Simulation summary

RPBE ΔSCF on r2SCAN+rVV10 geometries predicts that a surface Cu atom (bonded to 9 Cu, and to N and 2 Si of the adsorbate; level with the adsorbate-free surface's top heavy atom) beside intact adsorbed trisilylamine on bare Cu(111) (coverage 1.14 per nm²) (remark: its lab check passed, but had no case like this) has a Cu 2p3/2 core-level binding energy (CLBE, Fermi-level reference, aligned to one measured peak) of 932.82 eV and a ΔE_B(Cu 2p3/2) relative to the substrate line of 0.01 eV.